Calculated properties

formula, system, functional, remark, reactant complex energy with respect to the isolated molecule and the empty glass [eV]
non-crystalline As₂Se₃, "reaction As-Se + NH3 → As-NH2 + H-Se of one molecule with one As-Se bond, at one 2.46 Å bond picked for a low transition state, with the attacked As bonded to 3 Se, and the leaving Se to 2 As at an angle of 91° to the bond", PBE0-D3(BJ) on r2SCAN+rVV10 geometries, not checked against measurements; a learned potential made the glass, -0.36
amorphous SiCN:H with a hydrogen content of 21 at.% (simulation cell Si₄₆N₃₂C₂₆H₂₈), "reaction Si-C + HCl → Si-Cl + H-C of one molecule with one Si-C bond, at one 1.94 Å bond picked for a low transition state, with the attacked Si bonded to 2 N and 2 C, and the leaving C to 4 Si at angles of 85°, 91° and 134° to the bond", r2SCAN+rVV10, not checked against measurements; the glass is a bond-switching model; this glass's gap and easiest reactions may be those of defects, -0.58
non-crystalline Si₄O₅N₂, "reaction Si-O + HCl → Si-Cl + H-O of one molecule with one Si-O bond, at one 1.63 Å bond picked for a low transition state, with the attacked Si bonded to 3 O and 1 N, and the leaving O to 2 Si at an angle of 131° to the bond", r2SCAN+rVV10, not checked against measurements; a learned potential made the glass, -0.45
non-crystalline La₂Si₂O₇, "reaction Si-O + H2 → Si-H + H-O of one molecule with one Si-O bond, at one 1.61 Å bond picked as typical, with the attacked Si bonded to 4 O, and the leaving O to 1 Si and 2 La at angles of 95° and 139° to the bond", r2SCAN on r2SCAN+rVV10 geometries, not checked against measurements; a learned potential made the glass; the search is unsure in glasses with a metal, 0.41